Task: estimate the DD-PBE0 on HSE06 geometries result for a C-on-B substitution (C_B) in h-boron nitride in P63/mmc (at the measured lattice, charge 0, spin 1/2, about C3v symmetry, nucleus: B with 3 N at 1.44 Å, 4.34 Å from the atom with the most spin, mean of 3 alike).
Answer: isotropic hyperfine parameter a for ¹¹B -0.02 MHz, ¹¹B anisotropic hyperfine constant b (A∥ = a + 2b) -0.38 MHz, nuclear quadrupole coupling constant of ¹¹B 3.70 MHz and net unpaired spin inside the atomic Voronoi polyhedron 0.006 electrons

Task: estimate the DD-PBE0 on HSE06 geometries result for a B-on-Si substitution (B_Si) in 4H-silicon carbide in P63mc (4H polytype, charge 0, spin 1/2, on the hexagonal site of Si, about Cs symmetry, nucleus: B with 3 C at 1.65 to 1.66 Å, part of the defect, 2.41 Å from the atom with the most spin).
Answer: isotropic hyperfine parameter a for ¹¹B -1.33 MHz, ¹¹B anisotropic hyperfine constant b (A∥ = a + 2b) 1.92 MHz, nuclear quadrupole coupling constant of ¹¹B 3.68 MHz and net unpaired spin inside the atomic Voronoi polyhedron 0.025 electrons

Q: What does PBEsol on HSE06 geometries give for an As-on-Si substitution complexed with a B-on-Si substitution (As_Si–B_Si) in α-quartz silica (charge -1, spin 1/2, about C1 symmetry, nucleus: B with 4 O at 1.45 to 1.49 Å, part of the defect, 2.9 Å from the atom with the most spin) (remark: this charge is never the stable one)?
A: The isotropic hyperfine parameter a for ¹¹B is -6.33 MHz, the ¹¹B anisotropic hyperfine constant b (A∥ = a + 2b) is 1.71 MHz, the nuclear quadrupole coupling constant of ¹¹B is -0.27 MHz and the net unpaired spin inside the atomic Voronoi polyhedron is -0.001 electrons.